crystal  space group  system  theory  remark  result
aqueous Sn-O scission with H2PO4⁻ as the etching species (Sn(OH)3-OSn(OH)3 cluster for SnO2)  -  3 added explicit waters, c(etchant) = 1 mol/L, via initial addition of the new group to the metal  ωB97M-V/SMD//B3LYP-D4  this method missed its lab check; includes the metal's uptake of water; the metal may hold too few waters; forms with a further bridge, which can be much lower, were left out  electronic energy of the reactant complex relative to the separated reactants -131.7 kJ/mol; electronic energy of the first transition state relative to the separated reactants (Sn-O forms) -134.6 kJ/mol; electronic energy of the intermediate relative to the separated reactants (with the bond whole and a new group other than water on the metal) -183.1 kJ/mol; electronic energy of the second transition state relative to the separated reactants (Sn-O breaks) -150.3 kJ/mol; electronic energy of the product complex relative to the separated reactants -153.6 kJ/mol
bare Cu(111) slab  -  Mo atom (bonded to 5 Cl, and to 3 Cu of the surface) of intact adsorbed MoCl5, at a coverage of 1.14/nm²  r2SCAN ΔSCF on r2SCAN+rVV10 geometries  its lab check passed, but had no case like this; its calibration, in a metal, may not carry over; about the mean of a spin-split line; may include a change of magnetic state; less sure for a transition metal in a compound  core-level Mo 3d5/2 binding energy (from the Fermi level, calibrated to one measured line) 228.62 eV
alpha-Al2O3  R-3c  N on O's site next to a vacancy of O, charge 0, spin 1/2, about C1 symmetry, nucleus: Al with 5 O at 1.84 to 1.94 Å, 3.39 Å from the atom with the most spin  r2SCAN on HSE06 geometries  -  quadrupole coupling eQVzz/h of ²⁷Al 6.57 MHz; net spin on the atom (in its Voronoi cell) 0.226 electrons
polar orthorhombic (Pca21) HfO2 with Sr on 9.38% of the cation sites and compensating vacancies on 4.69% of the O sites  -  stress-free, one quasi-random Hf29Sr3O61 cell, single domain, axis 1 the long one and 3 along the polarization as counted from fluorite  DFT-HSE06  not checked against measurements; the polar phase is strongly distorted; uncertain, as one strain is very soft  piezoelectric constant d31 160.1 pm/V; piezoelectric constant d32 200.5 pm/V; piezoelectric constant d15 580.8 pm/V; piezoelectric constant d24 933.3 pm/V
reaction RuCl2* → RuCl* + Cl* on Ru/Si-terminated CsCl-type RuSi(110)  -  -  rev-vdW-DF2  this method puts whole depositions too far uphill  reaction energy (each species adsorbed separately) 0.56 eV
bare W(110) slab  -  Cl atom (bonded to Mo) of intact adsorbed MoCl5, at a coverage of 0.88/nm²  RPBE ΔSCF on r2SCAN+rVV10 geometries  not checked against measurements; may be in another magnetic state; at best metastable, as a reacted form is lower; a charge-transfer final state, so the main line may lie higher  core-level Cl 2p3/2 binding-energy shift (relative to Cl bonded to H in gaseous HCl, after adding the adsorbate-free surface's work function) -5.67 eV
gas-phase dissociation Ru(allyl)(cod) → Ru(cod) + allyl  -  cod: 1,5-cyclooctadiene  ωB97M-V//ωB97X-D3(BJ)  not checked against measurements  bond dissociation energy at 0 K 2.81 eV
β-Si3N4  -  (O(N) + Al(Si)) complex, charge 0, on the N site with 3 Si at 1.73 Å, atom: N with 2 Si at 1.69 to 1.70 Å and 1 Al at 1.81 Å, 1.8 Å from the defect  HSE06 ΔSCF on r2SCAN geometries  such values missed their lab check  core-level N 1s binding-energy shift (relative to the same site in the perfect crystal) -0.77 eV; core-level N 1s binding-energy shift (relative to the mean over N's sites in the perfect crystal) -0.67 eV
Ta5N6  P63/mcm  point defect Cu(i)  DFT-r2SCAN  -  Bader charge of Cu 0.77 e; magnetic moment of Cu 0.0 μB; relaxation volume 4.8 Å³; shortest Cu-N distance 2.18 Å
CuAl2  I4/mcm  vanadium on the Al site  DFT-r2SCAN  it's magnetic in only some functionals  relaxation volume (192-site supercell) -1.2 Å³; distance from the defect atom to the nearest Al atom 2.64 Å; displacement of the V defect atom from the center of its site 0.23 Å; Bader charge of the V defect atom 0.61 e; local magnetic moment of the V defect atom along the cell's 2.22 μB
pristine NiAl(110)  -  C atom (bonded to 3 H and N; one of 6 alike) of intact adsorbed HfCp(NMe2)3, at a coverage of 1.08/nm²  PBEsol ΔSCF on r2SCAN+rVV10 geometries  its lab check passed, but had no case like this; the hole is probably overscreened in this small cell  core-level C 1s binding energy (from the Fermi level, calibrated to one measured line) 285.70 eV
aqueous conversion of [Co(NH3)3(H2O)3]²⁺ (octahedral, quartet) to [Co(NH3)3(H2O)2]²⁺ (trigonal bipyramidal, quartet)  -  water in the balanced reaction taken as liquid  r2SCAN-D4/SMD//B3LYP-D4 with no outer waters  not checked against measurements  standard Gibbs energy change at 25 °C 6.2 kJ/mol
the aqueous cleavage of the Si-O bond of Si(NH2)(OH)2-OSiH3 (a cluster model of silicon oxynitride) by OH⁻  -  3 further explicit waters, etchant at 1 mol/L, associative path  DLPNO-CCSD(T)/CBS//B3LYP-D4 plus ωB97M-V/SMD solvation  this method missed its lab check  Gibbs energy of the reactant complex relative to the separated reactants (25 °C) -5.9 kJ/mol; Gibbs energy of the first transition state relative to the separated reactants (Si-O forms and H transfer, 25 °C) 41.2 kJ/mol; Gibbs energy of the intermediate relative to the separated reactants (adduct, 25 °C) 8.8 kJ/mol; Gibbs energy of the second transition state relative to the separated reactants (Si-O breaks, 25 °C) 26.5 kJ/mol; Gibbs energy of the product complex relative to the separated reactants (25 °C) -9.1 kJ/mol
amorphous Ga-Zn oxide (Ga:Zn = 1:5)  -  Zn atom (bonded to 4 O at 1.89 to 2.10 Å) (the lower in coupling of 2 such), defect-free, quenched sample 2  HSE06 on r2SCAN geometries  such values missed their lab check; a learned potential made the glass  quadrupole coupling C_Q of ⁶⁷Zn -21.0 MHz
additional Zn atom in porous low-k organosilicate (SiCOH) containing two CH3 groups for every three Si  -  charge q = +1, E_F − E_VBM = E_g/2, mean of the per-cell minimum-energy sites  DD-PBE0 on r2SCAN geometries  not checked against measurements; the glass is a bond-switching model  solution energy (against a free Zn atom) 0.26 eV
H-terminated Si(001)-(2×1) stepped surface whose SB step edges are not rebonded  -  reaction SiHCl(g) + H* → SiH2Cl* (insertion in a surface bond) at a surface Si atom at a step's edge, cell cross-section 4.73 nm² parallel to the surface  rev-vdW-DF2//r2SCAN+rVV10  not checked against measurements  adsorption energy before reaction (negative if bound) -0.73 eV; reaction energy (from the separated reactants to the product) -2.12 eV
elementary step cyclo[C(CH2CH3)(O)CHCHCHCH]* → (EtCp)* + O* over Ir(211)  -  -  rev-vdW-DF2  this method missed its lab check  activation barrier from the adsorbed reactant 1.07 eV
polar dissociation of an isolated Ge(SH)2 molecule to Ge(SH)⁺ and SH⁻ by electron impact  -  -  r2SCAN-D4//ωB97X-D3(BJ)  not checked against measurements  thermochemical threshold energy at 0 K 8.52 eV
gaseous NbCl5(thf)  -  thf: tetrahydrofuran  PBE0-D3(BJ)  -  shortest Nb-Cl distance (centre to ligand) 2.259 Å; longest Nb-Cl distance (centre to ligand) 2.330 Å; Nb-O distance (centre to ligand) 2.244 Å; intrinsic atomic orbital charge on the central Nb 1.32 e; Bader charge on the central Nb 2.53 e
aqueous Si–N cleavage of the Si(NHSiH3)3-NH2 cluster model of SiN_x with water as the reactant and H2SO4 as the promoter  -  3 additional explicit water molecules, 1 M preassociated etchant, associative pathway  ωB97M-V/SMD//B3LYP-D4  this method missed its lab check  electronic energy of the reactant complex relative to the separated reactants -84.9 kJ/mol; electronic energy of the first transition state relative to the separated reactants (Si-O forms) -67.2 kJ/mol; electronic energy of the first intermediate relative to the separated reactants (adduct) -81.7 kJ/mol; electronic energy of the second transition state relative to the separated reactants (H transfer) -62.0 kJ/mol; electronic energy of the second intermediate relative to the separated reactants (adduct) -83.9 kJ/mol; electronic energy of the third transition state relative to the separated reactants (H transfer) -83.5 kJ/mol
B-Ta2O5  C2/c  Ru on Ta's site  r2SCAN with HSE06 band edges  less sure for a partly filled d or f shell; the host's gap is unsure  transition level above valence band (+1/0) 1.35 eV; transition level below conduction band (+1/0) 3.39 eV; transition level above valence band (0/-1) 2.60 eV; transition level below conduction band (0/-1) 2.14 eV; transition level above valence band (-1/-2) 3.18 eV; transition level below conduction band (-1/-2) 1.56 eV
Ruddlesden-Popper Sr2TiO4 with Sr-site Pb substitution (x = 4/4 per formula unit)  -  lowest arrangement found, stress-free, space group P21/m, the ideal Ruddlesden-Popper cell's axes a ≤ b  DFT-PBEsol  not checked against measurements  lattice constant a 3.888 Å; lattice constant b 4.000 Å; lattice constant c 12.517 Å; volume per formula unit 96.96 Å³; mean bond angle at the anions that join octahedra 173.2 degrees; largest deviation of a cell angle from 90° 4.9 degrees
α-cristobalite SiO2 cut along the (101) plane and hydroxylated to 4.9 Q³ Si–OH groups per nm²  -  etch step (*O)3SiH + HCl(g) → (*O)2SiHCl + *OH (HCl breaking the Si-O back bond), computational cell spanning 1.63 nm² in the surface plane  rev-vdW-DF2//r2SCAN+rVV10  r2SCAN+rVV10 missed its lab check on barriers  activation barrier (from the adsorbed state) 1.45 eV; transition-state energy (relative to the separated reactants) 0.97 eV; reverse barrier 0.30 eV
gaseous SnMe(NMe2)2⁻  -  singlet, anion of: bis(dimethylamido)(methyl)tin  ωB97X-D3(BJ)  -  Hirshfeld charge on the Sn atom 0.12 e; Hirshfeld charge on the methyl ligand -0.28 e; Hirshfeld charge on each dimethylamido ligand -0.42 e
O interstitial in amorphous InGaZnO4  -  at a site where it rests at charge 0 as a peroxide ion, with O bonded to Ga at 1.99 Å, Zn at 2.06 Å, In at 2.30 Å, and O bonded to Zn at 1.99 Å, Zn at 2.20 Å  HSE06 (relaxed in HSE06)  a learned potential made the glass; not checked against measurements, and a related check on crystals missed; one site in one model  effective correlation energy U -0.46 eV
HfO2  -  O recoil, monoclinic baddeleyite structure, axes a < b < c, β = 99°, bonded to 4 Hf, 192-atom cell at 0 K, kicked along [0.99 -1 -0.94], 71° from pointing at a bonded neighbour, on a line that passes 0.1 Å from the O atom 3.6 Å ahead  r2SCAN molecular dynamics  this method missed its lab check in oxides; may be off, as a trajectory didn't conserve energy well  threshold displacement energy (for any lasting damage) 13.7 eV; threshold displacement energy (for a Frenkel pair, not necessarily of the struck atom) 13.7 eV
third transition structure along the Si–N scission pathway for the aqueous reaction of OH⁻ with silicon nitride modeled as a Si(NH2)F2-NH2 cluster  -  3 further explicit waters, etchant at 1 mol/L, associative path; at this point: Si-N breaks and H transfer  B3LYP-D4/C-PCM  -  Si-N distance (bond to the leaving group) 2.544 Å; magnitude of the imaginary frequency 40 cm-1
La3Al  Pm-3m  r2SCAN structure  PBEsol + Boltzmann transport with a constant mean free path  the same calculation in r2SCAN missed its lab check; the lattice has imaginary phonons at 295 K in one or more functionals  apparent carrier density from the size of the mean Hall coefficient at 295 K 8.65 ×10²² cm⁻³; Hall mobility at 295 K per nm of mean free path 0.618 cm²/(V s)
reaction Ti(N(CH3)2)4(g) + 2/3 Si3H8(g) → TiSi2(s) + 4 CH3NCH2(g) + 14/3 H2(g)  -  -  CCSD(T) with measured sublimation enthalpies and rev-vdW-DF2's formation energy of the solid  -  reaction enthalpy at 298 K 3.54 eV
the reaction MoN(CO)2* → Mo(CO)2* + N* on Mo/N-terminated β-Mo2N(001)  -  -  harmonic transition-state theory on optB88-vdW//rev-vdW-DF2  the same calculation in rev-vdW-DF2 missed its lab check on barriers; the surface itself rearranges; the barrier may be far too high, as the path may not begin at the reactant's lowest pose  log10 of the backward rate constant in s⁻¹ (300 °C, per site at unit coverages) 1.8
an isolated pair of neutral Ge and Os atoms  -  lowest electronic state found, spin-unrestricted  scalar-relativistic r2SCAN  -  expectation value of S² (1.4 Å apart) 2.02; expectation value of S² (1.5 Å apart) 2.02; expectation value of S² (1.6 Å apart) 2.02; expectation value of S² (1.8 Å apart) 2.03; expectation value of S² (2 Å apart) 2.08
gaseous In(OCH3)3  -  -  rev-vdW-DF2//r2SCAN+rVV10  only r2SCAN+rVV10 has a lab check's verdict  dimerisation energy (per dimer, negative if bound) -1.99 eV